Computed values

Substitutional copper in carbon [Fd-3m] (charge 0, spin 3/2, about Td symmetry, nucleus: C with 4 C at 1.53 to 1.54 Å, 5.05 Å from the atom with the most spin, mean of 12 alike) was studied in DD-PBE0 on HSE06 geometries, where its A_iso(¹³C) equals 1.48 MHz, its b(¹³C) (where A∥ = a + 2b) equals 0.42 MHz and its net spin within the atom's Voronoi cell equals 0.007 electrons.